First-principles data

Formula; Symmetry; Case; Method; Remark; Result
TaC; P3m1; -; rVV10; -; electronic density of states near the Fermi level (within about 0.2 eV) 0.684 states/eV per atom
NiAg; Cmmm; -; DFT-PBE; doubtful; "electronic density of states near the Fermi level (within about 0.2 eV) 0.997 states/eV per atom; spin polarisation of the electronic states near the Fermi level -52.02 %"
Hf2ZrTi2N5; Cm; +2.4% (010) biaxial strain; DFT-PBE; -; "electronic density of states near the Fermi level (within about 0.2 eV) 0.413 states/eV per atom; average in-plane stress (tensile positive) 11.91 GPa"
alpha-Hf; -; +1% [11-20] uniaxial strain; DFT (LDA); -; "electronic density of states near the Fermi level (within about 0.2 eV) 0.832 states/eV per atom; avg. Fermi velocity v_F 3.821 10⁵ m/s"
ZrP2; P6/mmm; -; DFT (LDA); -; "electronic density of states near the Fermi level (within about 0.2 eV) 0.601 states/eV per atom; avg. Fermi velocity v_F 6.814 10⁵ m/s"
ZnGe2SiO5; P3m1; -; r²SCAN+rVV10; -; electronic density of states near the Fermi level (within about 0.2 eV) 0.120 states/eV per atom
cubic perovskite BaMoO3; Pm-3m; P = 10 GPa; DFT-PBE; -; electronic density of states near the Fermi level (within about 0.2 eV) 0.365 states/eV per atom
YInN2; P4/mmm; uniaxial [110] strain of +2%, laterally clamped; DFT-PBE; doubtful; electronic density of states near the Fermi level (within about 0.2 eV) 0.038 states/eV per atom
AuPbO2; P63/mmc; -0.8% [0001] uniaxial strain; DFT-PBEsol; -; "electronic density of states near the Fermi level (within about 0.2 eV) 0.358 states/eV per atom; strain energy 0.429 meV/atom; uniaxial normal stress (compression negative) -0.940 GPa"
SrCaNb2O6; P4/mmm; -; rSCAN; -; electronic density of states near the Fermi level (within about 0.2 eV) 0.239 states/eV per atom
V3S4Se2; P-3m1; +1.5% [11-20] uniaxial strain; DFT (LDA); -; "electronic density of states near the Fermi level (within about 0.2 eV) 0.787 states/eV per atom; max. atomic spin moment m_s 0.035 Bohr magnetons"
PtIr3Si4; P4mm; -; DFT (LDA); -; electronic density of states near the Fermi level (within about 0.2 eV) 0.546 states/eV per atom
Nb4ZrN5; R-3m; P = 6 GPa; DFT-PBEsol; -; electronic density of states near the Fermi level (within about 0.2 eV) 0.417 states/eV per atom
GaAlB2Sb4; Pmm2; -; DFT-PBEsol; -; electronic density of states near the Fermi level (within about 0.2 eV) 0.296 states/eV per atom
ThCo2Sn2; P4/nmm; magnetic ordering: ferromagnetic; DFT-PBEsol; -; "electronic density of states near the Fermi level (within about 0.2 eV) 0.889 states/eV per atom; spin polarisation of the electronic states near the Fermi level 2.57 %; max. atomic spin moment m_s 0.668 Bohr magnetons"
VMoSi4; F222; lattice parameters set to TiMoSi4 values; rev-vdW-DF2; -; electronic density of states near the Fermi level (within about 0.2 eV) 0.567 states/eV per atom
AuCuSn2; Pmma; -; LAK; -; electronic density of states near the Fermi level (within about 0.2 eV) 0.322 states/eV per atom
TiVS4; -; sheet; r²SCAN+rVV10; -; "electronic density of states near the Fermi level (within about 0.2 eV) 0.314 states/eV per atom; spin polarisation of the electronic states near the Fermi level 80.76 %; max. atomic spin moment m_s 1.175 Bohr magnetons"
AgInBi; Imm2; +2% [010] uniaxial strain; r²SCAN+rVV10; -; "electronic density of states near the Fermi level (within about 0.2 eV) 0.395 states/eV per atom; avg. Fermi velocity v_F 10.31 10⁵ m/s"
AuCuSb2; P-3m1; -; DFT-PBEsol; -; "electronic density of states near the Fermi level (within about 0.2 eV) 0.423 states/eV per atom; avg. Fermi velocity v_F 8.122 10⁵ m/s"
W4PBr; P4mm; lattice parameters set to W4PI values; r²SCAN+rVV10; -; electronic density of states near the Fermi level (within about 0.2 eV) 0.648 states/eV per atom
Sc2CuSiN4; P-6m2; -; DFT-PBE; -; electronic density of states near the Fermi level (within about 0.2 eV) 0.491 states/eV per atom
TiCu; P-6m2; -; DFT-PBEsol; -; "electronic density of states near the Fermi level (within about 0.2 eV) 1.177 states/eV per atom; avg. Fermi velocity v_F 2.731 10⁵ m/s"
Cu3PSb; P3m1; P = 2 GPa; PBE+D3(BJ); -; electronic density of states near the Fermi level (within about 0.2 eV) 0.527 states/eV per atom